Calculated properties

Within PBEsol+DMFT, BiFeB2O6 (R-3) (on the lattice of YFeB2O6) is found to have a maximum long-time d-shell magnetic moment in the paramagnetic phase of 4.706 μ_B and a maximum equal-time d-shell moment of 4.733 μ_B.
Within PET-OMat-S (machine-learned potential), Ca₂Fe₄B₄ON (Cmmm, orthorhombic) (remark: without LO-TO splitting) is found to have a highest optical phonon frequency at Γ of 1287 cm⁻¹.
Ga2SbSe (P4/mmm) was studied in LDA, where its theoretical Eg equals 0.00 eV.
TiNbWRu (Pmmm, orthorhombic) was studied in MACE-MPA-0 (machine-learned potential), where its formation energy from the elements equals -0.27 eV atom⁻¹.
Within vdW-DF3-opt2, Cs2RbAgF4 (Immm) is found to have a formation energy from the elements of -2.36 eV atom⁻¹.
Within LDA, RbHgBiBr3Cl3 (P1) is found to have a theoretical Eg of 2.60 eV.
zinc-blende aluminum nitride (-1% uniaxial strain along [110]) was studied in CHGNet 0.3.0 (machine-learned potential), where its strain energy Es equals 0.716 meV per atom and its σ (uniaxial, tension positive) equals -2.033 GPa.
monoclinic yttrium oxide (+3.38% shear strain between [100] and [010]) was studied in r²SCAN, where its strain energy Es equals 4.881 meV per atom and its τ_shear equals 3.363 GPa.
Within r²SCAN, CdHg2ZnS4 (Cm) is found to have a formation energy from the elements of -0.55 eV atom⁻¹.
TaCo (Cmcm, orthorhombic) was studied in r²SCAN, where its formation energy from the elements equals -0.15 eV atom⁻¹.
W₃Mn (Cmmm, orthorhombic) was studied in SevenNet-l3i5 (machine-learned potential) (remark: doubtful: it relaxed to a cell whose proportions differ from the given one's by over 8%), where its GH equals 78.65 GPa, its Hill-averaged Young's modulus equals 217.7 GPa, its νH equals 0.384, its vL (polycrystal) equals 4.973 km/s, its shear sound speed (polycrystalline) equals 2.156 km/s and its Debye temperature ΘD from the average sound velocity equals 294.8 K.
Within WC, Mg₅ZnO₆ (R32, rhombohedral) (-1% biaxial strain in the (0001) plane) is found to have a volume per atom of 11.2 Å³ per atom.
ordered Mg₀.₅Zn₀.₅PbBr₄ (C2/m, monoclinic) was studied in rVV10, where its formation energy from the elements equals -1.27 eV atom⁻¹.
TiCu3 (Pmmn) (-3% uniaxial strain along [010], other dimensions held) was studied in r²SCAN (remark: without LO-TO splitting), where its highest optical phonon frequency at Γ equals 293 cm⁻¹.
Within PET-OMAD-S (machine-learned potential), ZrTaMoSi₆ (P2, monoclinic) is found to have a compression modulus of 164 GPa.
KIF2 (P63/mmc) (-3% biaxial strain in the (10-10) plane) was studied in PET-MAD-S 1.6 (machine-learned potential) (remark: without LO-TO splitting), where its highest optical phonon frequency at Γ equals 494 cm⁻¹.
Ba₂IrCu (R3m, rhombohedral) (+0.75% biaxial strain in the (0001) plane) was studied in r²SCAN, where its perpendicular strain ε⊥ along the (0001) normal equals -0.297 %.
LuClI2 (P21/m) was studied in mTASK (remark: doubtful), where its reciprocal of the direction-averaged inverse hole effective mass equals 0.666 m0.
Ti₂SnPtSe₈ (P2/m, monoclinic) was studied in optB86b-vdW (remark: doubtful: it includes the strain energy of another functional's geometry), where its formation energy from the elements equals -0.68 eV atom⁻¹.
Mg₄PdAg₂ (R-3m, rhombohedral) was studied in PBEsol, where its c33 equals 97.00 GPa, its c44 equals 27.00 GPa, its νH equals 0.317, its vL (polycrystal) equals 4.365 km/s, its shear sound speed (polycrystalline) equals 2.261 km/s and its Debye temperature ΘD from the average sound velocity equals 283.3 K.
Within r²SCAN+D3(BJ), MgPbBr4 (P2/m) is found to have a theoretical Eg of 3.34 eV.
Within PBEsol, ordered Sc₂Te₀.₅Se₂.₅ (C2, monoclinic) is found to have a reciprocal of the direction-averaged inverse hole effective mass of 0.321 m0, a GH of 28.16 GPa, a Hill-averaged Young's modulus of 74.10 GPa, a maximum zone-centre vibrational frequency of the computational cell of 290.6 cm⁻¹, a mixing energy relative to Sc₂Se₃ and Sc₂Te₃ in the R-3c structure of 13.83 meV per atom and a νH of 0.316.
Within PET-OMat-S (machine-learned potential), TiZr4Zn3 (P4/mmm) is found to have a compression modulus of 96 GPa.
Within vdW-DF-C09, gallium antimonide (R-3m, rhombohedral) is found to have a near-Fermi-level density of states (DOS, window half-width ≈ 0.2 eV) of 0.038 states/eV per atom and a relative energy vs. the sphalerite-type polymorph of 75.25 meV per atom.